| Crystal | Space group | System | Functional | Remark | Result |
|---|---|---|---|---|---|
| tetragonal Pt2Si2TiZr | P-4m2 | Ga_Si (site 2 of 2), site fraction 1/8 | BEEF-vdW | doubtful: the moment doesn't fit the electron count, so bands are partly filled on this k-mesh | net spin moment of the cell 0.767 μB; largest spin moment on one atom 0.191 μB |
| rhombohedral Ca3CoO6Sc | R-3c | Ni_Co, site fraction 1/4 | PBEsol+U | doubtful: the run may have ended in a false, metastable or unconverged electronic or spin state | net spin moment of the cell 13 μB; largest spin moment on one atom 2.953 μB |
| trigonal AsB3P2 | P3m1 | neutral V_As, 24-atom simulation cell | PBEsol+D3(BJ) | doubtful: the moment doesn't fit the electron count, so bands are partly filled on this k-mesh | net spin moment of the cell 0.625 μB; largest spin moment on one atom 0.137 μB |
| rock-salt TaC | Fm-3m | Fe substituting for Ta, 1 in 16 | HSEsol | doubtful | net spin moment of the cell 4.134 μB |
| orthorhombic Cl4H2O2Rb2Se | Cmc21 | neutral Li_i, 44-atom simulation cell | DFT-LDA | - | net spin moment of the cell 1 μB; largest spin moment on one atom 0.494 μB |
| B2 IrSc | - | neutral V_Ir, 32-atom simulation cell | DFT-LDA | doubtful | net spin moment of the cell 0.001 μB; largest spin moment on one atom 0.000 μB |
| Rb3KAg2P2 | Pm | neutral K vacancy, 32-atom cell | BLYP | - | net spin moment of the cell 0.981 μB; largest spin moment on one atom 0.068 μB |
| monoclinic HfO10Sc4Ti | Cm | Cd_Sc (site 1 of 4), site fraction 1/12 | r2SCAN+D3(BJ)-ATM | - | net spin moment of the cell 1 μB; largest spin moment on one atom 0.483 μB |
| rhombohedral In2MnO6Zn | R3 | Pb_In (site 1 of 2), site fraction 1/8 | r²SCAN | - | net spin moment of the cell 11 μB; largest spin moment on one atom 2.661 μB |
| SeO2 | P212121 | Cl substituting for O (1-fold site), 1 in 16 | r2SCAN+rVV10 | - | net spin moment of the cell 1 μB; largest spin moment on one atom 0.223 μB |
| orthorhombic Cd8SSe2Te5 | Pmm2 | neutral V_Cd (next to 2 Se and 2 Te), 32-atom simulation cell | Hartree-Fock | doubtful: the moment doesn't fit the electron count, so bands are partly filled on this k-mesh | net spin moment of the cell 1.5 μB; largest spin moment on one atom 0.667 μB |
| tetragonal GeO8Zr3 | I-42m | Ag_Zr (8-fold site), site fraction 1/6 | optB88-vdW | - | net spin moment of the cell 1 μB; largest spin moment on one atom 0.225 μB |
| beta-YDS | - | Cr_Si, 25% Cr-doped | LDA+U | - | net spin moment of the cell 2 μB; largest spin moment on one atom 1.879 μB |
| magnesium aluminium oxide spinel | - | Fe_Al, site fraction 1/16 | r²SCAN | - | net spin moment of the cell 5 μB; largest spin moment on one atom 4.137 μB |
| half-Heusler GePtTi | - | Zr_Pt, site fraction 1/8 | rSCAN | - | net spin moment of the cell 4 μB; largest spin moment on one atom 0.674 μB |
| RbSO2H | C2/m | neutral Rb vacancy (5-fold site), 40-atom cell | r2SCAN+rVV10 | - | net spin moment of the cell 1 μB; largest spin moment on one atom 0.475 μB |
| trigonal Al3As6GaIn2 | P3m1 | neutral V_Al (site 1 of 3), 36-atom simulation cell | HSE | doubtful | net spin moment of the cell 1 μB |
| stannite Ag2CdSe4Sn | - | P_Se, site fraction 1/20 | r2SCAN+D3(BJ)-ATM | - | net spin moment of the cell 1 μB; largest spin moment on one atom 0.300 μB |
| tetragonal FrH2Na | P4/nmm | neutral V_H (4-fold site), 32-atom simulation cell | BEEF-vdW | - | net spin moment of the cell 0.999 μB; largest spin moment on one atom 0.014 μB |
| tetragonal Ba2BiCuO6 | I4/mmm | neutral V_O (site 1 of 2), 40-atom simulation cell | rMS-RPBEl | - | net spin moment of the cell 0.059 μB; largest spin moment on one atom 0.008 μB |
| ilmenite cadmium metastannate | R-3 | Be_Sn, site fraction 1/8 | GGA-PBEsol | - | net spin moment of the cell 2 μB; largest spin moment on one atom 0.329 μB |
| rhombohedral LuS2Tl | R-3m | Cd_Tl, site fraction 1/7 | MS0 | - | net spin moment of the cell 0.998 μB; largest spin moment on one atom 0.301 μB |
| B20 cobalt monosilicide | P213 | Au_Si, site fraction 1/16 | GGA-PBEsol | doubtful | net spin moment of the cell 1.039 μB |
| trigonal O6PtSrW | P312 | neutral F_i, 27-atom simulation cell | optB86b-vdW | - | net spin moment of the cell 1 μB; largest spin moment on one atom 0.342 μB |